Calculated properties

Compound & Symmetry & Functional & Result \\
\hline
Ga₂Cu₉Pt₂IrNi₂ & P2/m, #10 & r2SCAN+rVV10 & net magnetic moment μ 0.00 μ_B/atom \\
Ti₃CoO₇ & P1̄, #2 & DFT (r2SCAN) & shear modulus 86 GPa; Young's modulus of elasticity 226 GPa \\